## a regular As-As bond with added F near the interface of Al2O3 on As-terminated In0.5Ga0.5As(001), 1.2 Å into the In0.5Ga0.5As from interface 1, the upper As-terminated (001) face of In0.5Ga0.5As against Al2O3
HSE06 results
remark: one site in one model; one charge is only metastable; the passivant doesn't stay bonded at the defect; includes a wider rearrangement of the stack; this method missed its lab check
E(+1/0) − E_V, with E_V of In0.5Ga0.5As: -0.59 eV
E(0/-1) − E_V, with E_V of In0.5Ga0.5As: -0.10 eV